{"formula": "ScOsB2", "sg": "Pnma, orthorhombic", "xc": "r2SCAN", "average atomic basin volume of scandium from Bader analysis [Å3]": 9.7, "average atomic basin volume of osmium from Bader analysis [Å3]": 18.1, "average atomic basin volume of boron from Bader analysis [Å3]": 8.7}
{"formula": "RbIBr", "sg": "I4/mmm, tetragonal", "xc": "r²SCAN+rVV10", "average atomic basin volume of rubidium from Bader analysis [Å3]": 28.9, "average atomic basin volume of iodine from Bader analysis [Å3]": 51.1, "average atomic basin volume of bromine from Bader analysis [Å3]": 41.4}
{"formula": "Cs2BaUSe4", "sg": "P2/m, monoclinic", "xc": "r²SCAN+rVV10", "average atomic basin volume of cesium from Bader analysis [Å3]": 40.2, "average atomic basin volume of barium from Bader analysis [Å3]": 27.9, "average atomic basin volume of uranium from Bader analysis [Å3]": 21.9, "average atomic basin volume of selenium from Bader analysis [Å3]": 40.4}
{"formula": "YZr2Zn6", "sg": "P6/mmm", "xc": "r2SCAN", "average atomic basin volume of yttrium from Bader analysis [Å3]": 15.4, "average atomic basin volume of zirconium from Bader analysis [Å3]": 16.4, "average atomic basin volume of zinc from Bader analysis [Å3]": 18.7}
{"formula": "AlSe", "sg": "P63/mmc, hexagonal", "xc": "r²SCAN+rVV10", "average atomic basin volume of aluminum from Bader analysis [Å3]": 9.5, "average atomic basin volume of selenium from Bader analysis [Å3]": 37.3}
{"formula": "CuTi4N2S", "sg": "P-6m2, hexagonal", "xc": "r2SCAN", "average atomic basin volume of copper from Bader analysis [Å3]": 19.9, "average atomic basin volume of titanium from Bader analysis [Å3]": 9.2, "average atomic basin volume of nitrogen from Bader analysis [Å3]": 11.6, "average atomic basin volume of sulfur from Bader analysis [Å3]": 17.9}
{"formula": "LaAu4Zn9", "sg": "I4/mcm, tetragonal", "xc": "r2SCAN", "average atomic basin volume of lanthanum from Bader analysis [Å3]": 23.6, "average atomic basin volume of gold from Bader analysis [Å3]": 22.5, "average atomic basin volume of zinc from Bader analysis [Å3]": 13.4}
{"formula": "BaMg2InSi", "sg": "I4mm, tetragonal", "xc": "r2SCAN", "average atomic basin volume of barium from Bader analysis [Å3]": 28.8, "average atomic basin volume of magnesium from Bader analysis [Å3]": 8.8, "average atomic basin volume of indium from Bader analysis [Å3]": 45.3, "average atomic basin volume of silicon from Bader analysis [Å3]": 42.2}
{"formula": "hexagonal-diamond Ge", "sg": "P63/mmc, hexagonal", "xc": "r2SCAN", "average atomic basin volume of germanium from Bader analysis [Å3]": 22.8}
{"formula": "Hf2FeGa", "sg": "P4/mmm, tetragonal", "xc": "r2SCAN", "average atomic basin volume of hafnium from Bader analysis [Å3]": 15.3, "average atomic basin volume of iron from Bader analysis [Å3]": 17.4, "average atomic basin volume of gallium from Bader analysis [Å3]": 20.4}
{"formula": "Sc3Ni5Ga6", "sg": "Pmmn", "xc": "r2SCAN", "average atomic basin volume of scandium from Bader analysis [Å3]": 11.0, "average atomic basin volume of nickel from Bader analysis [Å3]": 15.5, "average atomic basin volume of gallium from Bader analysis [Å3]": 15.5}
{"formula": "GdMoC2", "sg": "Pnma, orthorhombic", "xc": "r2SCAN", "average atomic basin volume of gadolinium from Bader analysis [Å3]": 14.7, "average atomic basin volume of molybdenum from Bader analysis [Å3]": 12.6, "average atomic basin volume of carbon from Bader analysis [Å3]": 12.9}